Computed values

DFT-PBEsol predicts that MgZnO2(001) (I4_1/amd) (6.4 Å thick film) has a γ_surf of 0.86 J/m².
DFT-HSE06 gives BaSrAgBi (F-43m) an enthalpy of formation of -0.73 eV/atom.
DFT (LDA) gives WAg(100) (Cmme) (7.9 Å thick film) (remark: doubtful: it includes the strain energy of another functional's geometry) a γ_surf of 2.10 J/m².
DFT-HSE06 gives the (101) surface of CaLaCo4Ge4 (P4/mmm) (14.8 Å film) a density of electronic states g(E) within roughly 0.2 eV on either side of the Fermi level of 0.311 states/eV per atom.
PET-OMAD-S (machine-learned potential) gives a C-on-B substitution (CB) in Zr2B (R-3m) (site fraction 1/8) a substitution energy E_sub of 1.18 eV.
DFT-r2SCAN gives CrCo3 (Pm-3m) (remark: doubtful: the cells may be in different spin or electronic states, so their differences needn't come from the stated change) a compression modulus of 94 GPa.
DFT (LDA) predicts that InSnSb(11-20) (P6_3mc) (6.4 Å thick film) (remark: doubtful: it includes the strain energy of another functional's geometry) has a γ_surf of 0.43 J/m².
r2SCAN+rVV10 gives the (010) surface of V5Mn6Ge (Cmmm) (6.0 Å film) (remark: doubtful: it includes the strain energy of another functional's geometry) a γ_surf of 2.62 J/m².
DFT-HSE06 gives Ag2SnTe3 (Cmc2_1) an enthalpy of formation of -0.22 eV/atom.
DFT-r2SCAN predicts that Y8Zn4Ge4AsN15 (Cm) has a calculated width of the largest electronic gap close to EF of 1.259 eV and a calculated energy of the lowest unoccupied state relative to the highest occupied state of 1.259 eV.
PBEsol+SOC predicts that Mn4FePtNi4 (P4/m) has a density of electronic states g(E) within roughly 0.2 eV on either side of the Fermi level of 0.798 states/eV per atom, a maximum local spin moment of 3.448 Bohr magnetons and a max. abs. orbital moment on a single atom of 0.065 Bohr magnetons.
DFT-r2SCAN predicts that CrZn3Ir5 (Imm2) has a density of electronic states g(E) within roughly 0.4 eV on either side of the Fermi level of 0.675 states/eV per atom, a spin polarisation near the Fermi level of 15.39 %, a maximum local spin moment of 2.672 Bohr magnetons and a mixing enthalpy with respect to I4/mmm CrIr8 and I4/mmm CrZn8 of -74.28 meV atom⁻¹.
PET-OMat-S (machine-learned potential) gives MoCo3Si4 (R3) an enthalpy of formation of -0.43 eV/atom.
DFT (LDA) predicts that a neutral Mg monovacancy (VMg) (site 2 of 2) in Mg2CdO3 (Cc) (calculated in a cell of 36 atoms) has a total magnetization of the cell of 2 Bohr magnetons and a maximum local spin moment of 0.431 Bohr magnetons.
r2SCAN+SOC predicts that Sc2AuAg3 (P4mm) has a density of electronic states g(E) within roughly 0.4 eV on either side of the Fermi level of 0.370 states/eV per atom.
DFT-PBEsol gives CuZrP2(100) (P4/nmm) (3.6 Å thick film) a γ_surf of 1.53 J/m².